rev-vdW-DF2 run on GaPt3(101) slab (I4/mcm, #140), slab thickness = 9.0 Å (remark: doubtful: it includes the strain energy of another functional's geometry) finished: surface energy = 1.80 J/m2
PET-OMAD-S (machine-learned potential) run on SnPb4STe4(010) slab (Cm, #8), slab thickness = 6.9 Å finished: surface energy = 0.48 J/m2
r²SCAN run on MoYRa2O6(110) slab (Fm-3m, #225), slab thickness = 8.9 Å finished: surface energy = 1.29 J/m2
MACE-MPA-0 (machine-learned potential) run on Mo2TiZr3N6(110) slab (C2/m, #12), slab thickness = 8.9 Å finished: surface energy = 1.22 J/m2
HISS run on CdAs2(001) slab (P41212, #92), slab thickness = 5.1 Å (remark: doubtful: it includes the strain energy of another functional's geometry) finished: surface energy = 0.36 J/m2
HSE06 run on CuAu2Ti(110) slab (P4/mmm, #123), slab thickness = 4.2 Å (remark: doubtful: it includes the strain energy of another functional's geometry) finished: surface energy = 1.31 J/m2
BEEF-vdW run on Ta3Zr2Ge4(010) slab (P21/c, #14), slab thickness = 10.4 Å (remark: doubtful: it includes the strain energy of another functional's geometry) finished: surface energy = 2.12 J/m2
PET-OMat-S (machine-learned potential) run on PtTiGe2(010) slab (Pmc21, #26), slab thickness = 6.4 Å finished: surface energy = 1.25 J/m2
MACE-MPA-0 (machine-learned potential) run on Cu2Ti3O(001) slab (P4132, #213), slab thickness = 5.0 Å finished: surface energy = 1.92 J/m2
rev-vdW-DF2 run on Sn3ZnMg4(110) slab (P4/mmm, #123), slab thickness = 11.3 Å (remark: doubtful: it includes the strain energy of another functional's geometry) finished: surface energy = 0.57 J/m2
HSE06 run on NiPdK2H6(11-20) slab (P-3m1, #164), slab thickness = 5.6 Å (remark: doubtful: it includes the strain energy of another functional's geometry) finished: surface energy = 0.29 J/m2
r²SCAN run on CaCo2Sn2 (I4/mmm), (100) surface, 8.3 Å film finished: surface energy = 0.71 J/m2
HSE06 run on AlAg2BaSe4(001) slab (I222, #23), slab thickness = 12.0 Å (remark: doubtful: it includes the strain energy of another functional's geometry) finished: surface energy = 0.28 J/m2
GGA-PBEsol run on Bi2Ti6N(0001) slab (P-3m1, #164), slab thickness = 9.6 Å finished: surface energy = 1.58 J/m2
r²SCAN+rVV10 run on VTi2C(11-20) slab (P63/mmc, #194), slab thickness = 5.9 Å finished: surface energy = 2.54 J/m2
HSE06 run on TaCu2Al (P4/mmm), (110) surface, 10.1 Å film (remark: doubtful: it includes the strain energy of another functional's geometry) finished: surface energy = 1.94 J/m2
rigid-ion Morse (force field) run on Sr2ZrSnO6 (P21/c), (010) surface, 8.7 Å film finished: surface energy = 1.78 J/m2
r²SCAN+D4 run on InAl2P2As (I-4m2), (100) surface, 6.0 Å film finished: surface energy = 1.03 J/m2
r²SCAN run on Rb2LiCrI6 (P-3m1), (10-10) surface, 20.5 Å film finished: surface energy = 0.08 J/m2
r²SCAN+D3(BJ)-ATM+SOC run on Rh2Ti2La(100) slab (I4/mmm, #139), slab thickness = 8.5 Å finished: surface energy = 1.90 J/m2
BEEF-vdW run on NiCoLaP2(100) slab (I-4m2, #119), slab thickness = 3.8 Å (remark: doubtful: it includes the strain energy of another functional's geometry) finished: surface energy = 1.18 J/m2
r²SCAN run on Ti3Ru4Zn (R-3m), (11-20) surface, 6.4 Å film finished: surface energy = 2.55 J/m2
r²SCAN run on Zr4NbN4 (I4/m), (100) surface, 14.1 Å film finished: surface energy = 2.16 J/m2
MACE-MPA-0 (machine-learned potential) run on WN2(10-11) slab (P6422, #181), slab thickness = 11.9 Å finished: surface energy = 1.28 J/m2